{"formula": "clean (100) surface of Cu", "case": "reaction AlMe3 → AlMe2* + Me* (dissociative adsorption), 1.01 nm² surface cell", "xc": "r2SCAN+rVV10", "remark": "the saddle may be that of another motion", "d(Al–C) at the TS (bond cleaved) [Å]": 3.29, "lower bound on the imaginary mode frequency at the first-order saddle point [cm⁻¹]": 79}